Calculated properties

Sr₂Au₂SbAs (#187)
functional: r²SCAN+rVV10
reflectivity (450 nm): 46 %
reflectivity (550 nm): 50 %
reflectivity (633 nm): 47 %
reflectivity (650 nm): 46 %

LaMnNi₂ (#166)
functional: DFT-r2SCAN
reflectivity (450 nm): 54 %
reflectivity (550 nm): 56 %
reflectivity (633 nm): 57 %
reflectivity (650 nm): 58 %

Bi₂Cu₂InO₄S₂ (#139)
functional: r²SCAN+rVV10
reflectivity (450 nm): 20 %
reflectivity (550 nm): 25 %
reflectivity (633 nm): 21 %
reflectivity (650 nm): 20 %

GeSbS (#12)
functional: r²SCAN+rVV10
reflectivity (450 nm): 34 %
reflectivity (550 nm): 35 %
reflectivity (633 nm): 46 %
reflectivity (650 nm): 48 %

Mg₃Pt₇ (#12)
functional: DFT-r2SCAN
reflectivity (450 nm): 58 %
reflectivity (550 nm): 59 %
reflectivity (633 nm): 61 %
reflectivity (650 nm): 62 %

BaNiZn₁₁ (#12)
functional: DFT-r2SCAN
reflectivity (450 nm): 70 %
reflectivity (550 nm): 69 %
reflectivity (633 nm): 68 %
reflectivity (650 nm): 67 %

C20H20AsF6O4S12 (P-1)
functional: r²SCAN+rVV10
reflectivity (450 nm): 14 %
reflectivity (550 nm): 12 %
reflectivity (633 nm): 9 %
reflectivity (650 nm): 8 %

TaMoSe4 (P-6m2)
functional: r²SCAN+rVV10
reflectivity (450 nm): 41 %
reflectivity (550 nm): 37 %
reflectivity (633 nm): 35 %
reflectivity (650 nm): 35 %

Cu₁₁As₃ (#38)
functional: DFT-r2SCAN
reflectivity (450 nm): 56 %
reflectivity (550 nm): 60 %
reflectivity (633 nm): 60 %
reflectivity (650 nm): 60 %

MnFeB (Cmcm)
functional: DFT-r2SCAN
reflectivity (450 nm): 51 %
reflectivity (550 nm): 57 %
reflectivity (633 nm): 58 %
reflectivity (650 nm): 58 %

CaAg3Zn2 (Cmcm)
functional: DFT-r2SCAN
reflectivity (450 nm): 69 %
reflectivity (550 nm): 74 %
reflectivity (633 nm): 73 %
reflectivity (650 nm): 73 %

Sr₂PdCu₄Ga₃ (#115)
functional: DFT-r2SCAN
reflectivity (450 nm): 59 %
reflectivity (550 nm): 62 %
reflectivity (633 nm): 65 %
reflectivity (650 nm): 65 %